We ran HSE06 on In replacing Ta (In<sub>Ta</sub>) in Aurivillius-phase SBT (Cmc2<sub>1</sub>, #36) (remark: a further charge may be stable) and found that its highest stable charge state is 0.00 e and its lowest stable defect charge state is -2 e.
When Mn replacing Ta (Mn<sub>Ta</sub>) in ferroelectric lithium tantalate is calculated with HSE06 (remark: a further charge may be stable; this method missed its lab check), the highest stable charge state is 2 e.
We ran r2SCAN+rVV10 with HSE06 band edges on Na replacing Mg (Na<sub>Mg</sub>) in ordered Mg<sub>0.75</sub>Cd<sub>0.25</sub>Te (P-43m, #215) (alloy with an ordered atomic arrangement) (remark: a further charge may be stable; this method missed its lab check) and found that its highest stable charge state is 0.00 e and its lowest stable defect charge state is -1 e.
We ran r2SCAN+rVV10 with HSE06 band edges on Pt replacing Ge (Pt<sub>Ge</sub>) in ordered GeSe<sub>0.75</sub>S<sub>0.25</sub> (P-1, #2) (ordered alloy, 2i site coordinated by 1 S and 2 Se, mean distance 2.53 Å) (remark: a further charge may be stable) and found that its highest stable charge state is 1 e and its lowest stable defect charge state is -2 e.
We ran DD-RSH-CAM on Pd replacing Al (Pd<sub>Al</sub>) in ordered In<sub>0.25</sub>Al<sub>0.75</sub>P (P-43m, #215) (alloy with an ordered atomic arrangement) and found that its highest stable charge state is 1 e and its lowest stable defect charge state is -2 e.
When Mn replacing Ga (Mn<sub>Ga</sub>) in ordered Ga<sub>0.25</sub>Al<sub>0.75</sub>P (P-43m, #215) (alloy with an ordered atomic arrangement) is calculated with r2SCAN with HSE06 band edges (remark: this method missed its lab check), the highest stable charge state is 1 e and the lowest stable defect charge state is -1 e.
We ran DD-RSH-CAM on Pb replacing As (Pb<sub>As</sub>) in arsenic selenide (C2/m, #12) (4i Wyckoff site, 3 Se neighbours, mean distance 2.47 Å) (remark: this method missed its lab check) and found that its highest stable charge state is 0.00 e and its lowest stable defect charge state is -1 e.
When B replacing Se (B<sub>Se</sub>) in zinc-blende ZnSe is calculated with DD-RSH-CAM (remark: a further charge may be stable), the highest stable charge state is 3 e.
We ran DD-RSH-CAM on Cd on W's site in WO3 (P21/c) (remark: the carriers may be the host's own; a charge may not be stable; a further charge may be stable) and found that its highest stable charge state is 4 e.
When Pt replacing Y (Pt<sub>Y</sub>) in Al<sub>3</sub>N<sub>4</sub>Y (Cm, #8) (alloy with an ordered atomic arrangement) is calculated with r2SCAN with HSE06 band edges (remark: a charge may not be stable; the carriers may be the host's own), the highest stable charge state is 3 e.
When vanadium replacing Ga in alpha-gallium(III) oxide (R-3c, #167) is calculated with r2SCAN with HSE06 band edges (remark: this method missed its lab check), the highest stable charge state is 2 e and the lowest stable defect charge state is 0.00 e.
We ran DD-RSH-CAM on H replacing Sb (H<sub>Sb</sub>) in ordered AlSb<sub>0.75</sub>As<sub>0.25</sub> (P-43m, #215) (alloy with an ordered atomic arrangement) (remark: a further charge may be stable) and found that its highest stable charge state is 2 e.
We ran HSE06 on Al replacing Zn (Al<sub>Zn</sub>) in ordered Mg<sub>0.5</sub>Zn<sub>0.5</sub>Se (P-4m2, #115) (alloy with an ordered atomic arrangement) (remark: this method missed its lab check) and found that its highest stable charge state is 1 e and its lowest stable defect charge state is 0.00 e.
We ran r2SCAN with HSE06 band edges on C replacing Al (C<sub>Al</sub>) in luzonite Ga<sub>0.75</sub>Al<sub>0.25</sub>As (alloy with an ordered atomic arrangement) (remark: this method missed its lab check) and found that its highest stable charge state is 1 e and its lowest stable defect charge state is -1 e.
We ran r2SCAN+rVV10 with HSE06 band edges on interstitial Ta in GaAlSb2 (P-4m2) (an ordered alloy) (remark: a lower state may be missing) and found that its highest stable charge state is 2 e and its lowest stable defect charge state is 0.00 e.
We ran HSE06 on Pd replacing Ge (Pd<sub>Ge</sub>) in α-germanium monoselenide (remark: a further charge may be stable) and found that its highest stable charge state is 0.00 e and its lowest stable defect charge state is -2 e.